Ag2BaMg6 (space group P4/mmm, #123), indium atom occupying a magnesium lattice site (site 2 of 3), 4.17% In; r2SCAN (remark: doubtful: the k-mesh, or the interpolation on it, may be too coarse); a-axis lattice constant: 4.591 Å; c-axis length: 10.61 Å
Ag3Au4Sn2 (space group C2/m, #12); PBEsol; a-axis lattice constant: 9.003 Å; cell length b: 4.255 Å; c-axis length: 8.803 Å; density: 13.68 g cm⁻³; mean NN distance: 2.880 Å; conventional unit-cell parameter β: 103.7 degrees
kesterite Cu2ZnSnSe4 (space group I-4), Re substituting for Cu (site 1 of 2), 1 in 10; r2SCAN; a-axis lattice constant: 5.717 Å; c-axis length: 11.53 Å; doped-site bond distance d_avg, averaged over the 4 nearest neighbours: 2.368 Å; relative variation of the volume per atom: 1.966 %
Cu2Ga2S3Te (space group C2), As substituting for S (site 1 of 2), 1 in 12; r2SCAN; a-axis lattice constant: 12.27 Å; cell length b: 5.465 Å; c-axis length: 5.512 Å; doped-site bond distance d_avg, averaged over the 4 nearest neighbours: 2.369 Å; relative variation of the volume per atom: 0.816 %